DFT results

transition-state theory on r²SCAN+rVV10 gives the reaction Ru(EtCp)2 → Ru(EtCp)* + EtCp* (Ru(EtCp)2 = bis(ethylcyclopentadienyl)ruthenium) on bare noncrystalline HfO₂ (1.19 nm² cell, gas at 10 Pa) (remark: this method missed its lab check on sticking probabilities; a lower path may exist; crowded by its periodic images; one patch of a glass that a learned potential made; the product can fall back, so it assumes a further step that takes 1 s) a base-10 logarithm of the per-site net rate in s⁻¹ at 150 °C, assuming no competing reactions of -15.4, a base-10 logarithm of the per-site net rate in s⁻¹ at 250 °C, assuming no competing reactions of -10.2, a base-10 logarithm of the per-site net rate in s⁻¹ at 350 °C, assuming no competing reactions of -8.3 and a base-10 logarithm of the per-site net rate in s⁻¹ at 450 °C, assuming no competing reactions of -8.0.